{"formula": "antifluorite Be2C", "xc": "r²SCAN", "magnetic moment per atom [μB/atom]": 0.00}
{"formula": "ZnBe3Se4 (100)", "sg": "#215", "xc": "r²SCAN", "specific surface energy [J/m2]": 0.78}
{"formula": "pyrite-type ZnSe2", "xc": "r²SCAN", "E_f [eV atom⁻¹]": -0.43}
{"formula": "Y2NiGe", "sg": "#11", "xc": "r²SCAN", "bulk modulus [GPa]": 83}
{"formula": "Fe14ZnGe", "sg": "#65", "xc": "r²SCAN", "magnetic moment per atom [μB/atom]": 2.28}
{"formula": "Mn2Al13 (111)", "sg": "#2", "xc": "r²SCAN", "remark": "perhaps lowered by a distortion", "specific surface energy [J/m2]": 1.19}
{"formula": "Fe7Zn", "sg": "#123", "xc": "r²SCAN", "magnetic moment per atom [μB/atom]": 2.30}
{"formula": "cubic K2SiH6", "sg": "Fm-3m", "xc": "r²SCAN", "magnetic moment per atom [μB/atom]": 0.00}
{"formula": "Eu2OsH6", "sg": "#225", "xc": "r²SCAN", "shear modulus [GPa]": 32, "elastic modulus [GPa]": 82}
{"formula": "pyrite-type NiS2", "sg": "Pa-3", "xc": "r²SCAN", "E_f [eV atom⁻¹]": -0.43, "measured": "formation enthalpy = -131.4 kJ/mol (298 K)"}
{"formula": "orthoferrite SmFeO3", "sg": "#62", "xc": "r²SCAN+rVV10", "remark": "4f moments left out", "maximum local moment m_max [Bohr magnetons]": 3.79, "magnetization [T]": 0.00, "magnetic energy difference ΔE = E_other − EFM (lowest-energy other order) [meV per magnetic atom]": -299, "measured": "saturation magnetisation = 0.00842 T (orthoferrite, weak net moment of canted antiferromagnet)"}
{"formula": "MnSnO4", "sg": "#65", "xc": "r²SCAN+U", "shear modulus [GPa]": 110, "elastic modulus [GPa]": 283}